With r²SCAN, we obtain for AlSbO3 (R3m, No. 160) a ΔHf of -2.24 eV atom⁻¹. With r²SCAN, we obtain for ZrAl8C7(0001) surface (R-3m, No. 166) (remark: on the second side of (0001), C next to Al, H to C) a r2SCAN energy of CH4 fragments coadsorbed on neighboring sites of 0.61 eV. Calculations on MgZnS2 (P-4m2, No. 115) with DD-r²SCANH with spin-orbit coupling yield a lowest direct band-to-band transition energy minus band gap in DD-r2SCANH of 0.00 eV. With r²SCAN+rVV10, we obtain for PbGeS2 (P21/c, No. 14) a volume of 23.7 A^3/atom.